| formula | theory | remark | thermochemical threshold E_th(0 K) [eV] |
|---|---|---|---|
| gas-phase ion-pair formation e⁻ + ZrEtCl2 → ZrCl2⁻ + C2H5⁺ + e⁻ | r²SCAN-D4//ωB97X-D3(BJ) | not checked against measurements | 9.81 |
| ion-pair production in the gas phase (e + [ZnCl₂]2 → ZnCl₂⁺ + ZnCl₂⁻ + e) | ωB97M-V//ωB97X-D3(BJ) | not checked against measurements | 11.53 |
| gas-phase electron-impact dissociative ionization ReO₂Cl₂ + e⁻ → Cl⁺ + ReO₂Cl + 2e⁻ | PBE0-D3(BJ)//ωB97X-D3(BJ) | not checked against measurements | 16.33 |
| gas-phase ion-pair formation e⁻ + SiH3(NHMe) → SiH3⁻ + NHMe⁺ (rearranged) + e⁻ | r²SCAN-D4//ωB97X-D3(BJ) | not checked against measurements | 8.65 |
| the gas-phase dissociative electron attachment e⁻ + PH2Cl → PHCl + H⁻ | B2GP-PLYP-D3(BJ)//ωB97X-D3(BJ) | not checked against measurements | 2.66 |
| dissociative electron attachment to gas-phase HfF₂(OH)₂ producing HfF₂(OH)⁻ and OH | ωB97M-V//ωB97X-D3(BJ) | not checked against measurements | 4.82 |
| gas-phase dissociative ionization e⁻ + HfCpBr3 → HfCpBr2⁺ + Br + 2 e⁻ | PBE0-D3(BJ)//ωB97X-D3(BJ) | not checked against measurements | 11.00 |
| the gas-phase dissociative electron attachment e⁻ + CF3I → CF3 + I⁻ | PBE0-D3(BJ)//ωB97X-D3(BJ) | not checked against measurements | -0.75 |